compound  space group  case  method  remark  result
tetragonal Co2 Hf3 Rh1  P4/mmm, no. 123  neutral Co-on-Hf antisite defect (Co_Hf) (8-fold site), 24-atom supercell  r2SCAN  -  DOS within ~0.4 eV of EF 0.512 states/eV per atom; spin polarization near the Fermi level 42.77 %; net spin magnetic moment per cell 11.76 μ_B; largest on-site spin moment 2.216 μ_B
MoIrCo3Ni3  P-4m2  neutral Mo vacancy, 32-atom cell  rVV10  -  DOS within ~0.4 eV of EF 1.376 states/eV per atom; spin polarization near the Fermi level -17.75 %; net spin magnetic moment per cell 17.89 μ_B; largest on-site spin moment 1.402 μ_B
La2Pt3NiIn2  P3m1  neutral Ni-on-Pt antisite (next to 3 In, 4 La, 1 Ni and 3 Pt), 32-atom cell  r2SCAN  -  DOS within ~0.4 eV of EF 0.515 states/eV per atom
Ba2IrO4  I4/mmm  Sn substituting for Ir, 1 in 5  r2SCAN  -  DOS within ~0.4 eV of EF 0.378 states/eV per atom
monoclinic Mo3 S5 Se5 Ta2  Cm, no. 8  -  HSE06+D3(BJ)  -  DOS within ~0.4 eV of EF 0.266 states/eV per atom
A15 V₃Si  -  vanadium-site Ru (Ru_V), substituted fraction x = 1/24  HSE06  -  DOS within ~0.4 eV of EF 0.810 states/eV per atom
tetragonal Au1 Fe2 Rh1  P4/mmm, no. 123  Au-site Cu (Cu_Au), substituted fraction x = 1/8  HSE06  doubtful: the cells may be in different spin or electronic states, so their differences needn't come from the stated change  DOS within ~0.4 eV of EF 0.335 states/eV per atom; spin polarization near the Fermi level -52.41 %; net spin magnetic moment per cell 60.93 μ_B; largest on-site spin moment 3.577 μ_B
tetragonal Ba1 Bi4 Br2 O6  I4/mmm, no. 139  neutral Bi vacancy (V_Bi) (site 2 of 2), 26-atom supercell  r2SCAN  -  DOS within ~0.4 eV of EF 0.133 states/eV per atom
NbMoSe4  -  neutral Mo vacancy in a sheet, 36-atom cell  optB88-vdW  -  DOS within ~0.4 eV of EF 0.547 states/eV per atom
TiIrAl5  P4/mmm  Ru substituting for Ir, 1 in 4  r²SCAN+SOC  -  DOS within ~0.4 eV of EF 0.385 states/eV per atom
tetragonal Cr1 Mo2 N2 Ta1  P4mm, no. 99  neutral Cr vacancy (V_Cr), 24-atom supercell  r²SCAN+rVV10  -  DOS within ~0.4 eV of EF 0.402 states/eV per atom; spin polarization near the Fermi level -13.00 %; net spin magnetic moment per cell 5.76 μ_B; largest on-site spin moment 2.271 μ_B
monoclinic Co6 Hf2 Si6 Zr1  C2/m, no. 12  Co-site Fe (Fe_Co) (site 2 of 2), substituted fraction x = 1/12  PBEsol  -  DOS within ~0.4 eV of EF 0.554 states/eV per atom
cubic Co1 Ru1 Sc2  Fm-3m, no. 225  -  r2SCAN  -  DOS within ~0.4 eV of EF 0.605 states/eV per atom
orthorhombic ordered In₀.₄Ga₀.₆Sb  F222, no. 22  -  r2SCAN  -  DOS within ~0.4 eV of EF 0.383 states/eV per atom
Hf2TaNb3N6  P3m1  -  MS-B86bl  -  DOS within ~0.4 eV of EF 0.263 states/eV per atom
tetragonal ordered SrAu₂Ga₀.₅Al₁.₅  P-4m2, no. 115  neutral Sr vacancy (V_Sr), 30-atom supercell  rSCAN  -  DOS within ~0.4 eV of EF 0.453 states/eV per atom
orthorhombic In2 Sn2 Sr3  Immm, no. 71  Sn-site Zn (Zn_Sn), substituted fraction x = 1/10  PBEsol  doubtful: it relaxed to a cell whose proportions differ from the given one's by over 8%  DOS within ~0.4 eV of EF 0.432 states/eV per atom
D024 TiPd₃  P6₃/mmc, no. 194  Ti-site As (As_Ti) (site 2 of 2), 8.33% As doping  AM05  doubtful: the average over energy may be far from the value at the Fermi level itself, and can even change the other way  DOS within ~0.4 eV of EF 0.425 states/eV per atom
tetragonal Al3 Co1 Sc4  P4/mmm, no. 123  Co-site Ir (Ir_Co), substituted fraction x = 1/4  optPBE-vdW  -  DOS within ~0.4 eV of EF 0.510 states/eV per atom; spin polarization near the Fermi level 5.83 %; net spin magnetic moment per cell 2.384 μ_B; largest on-site spin moment 1.032 μ_B
monoclinic In2 Pt1 Sc1  C2/m, no. 12  neutral interstitial O (Oᵢ), 32-atom supercell  HSE06  -  DOS within ~0.4 eV of EF 0.362 states/eV per atom
rhombohedral Al3 Ga2 N3 P2  R3m, no. 160  -  PBEsol  -  DOS within ~0.4 eV of EF 0.103 states/eV per atom
monoclinic As1 Ga4 N3  Pm, no. 6  As-site Sb (Sb_As), substituted fraction x = 1/4  PBEsol  -  DOS within ~0.4 eV of EF 0.086 states/eV per atom
Nb5Au2  I4/mmm  neutral Nb-on-Au antisite, 35-atom cell  PBEsol  -  DOS within ~0.4 eV of EF 0.918 states/eV per atom
monoclinic Fe2 Ir3 Pt3 Rh1  Cm, no. 8  -  PBEsol  not the ground state  DOS within ~0.4 eV of EF 1.125 states/eV per atom; spin polarization near the Fermi level 2.91 %; largest on-site spin moment 2.781 μ_B; Fe₂Ir₄Pt₃–Fe₂Rh₄Pt₃ mixing energy (C2/m endmembers as reference) -7.967 meV/atom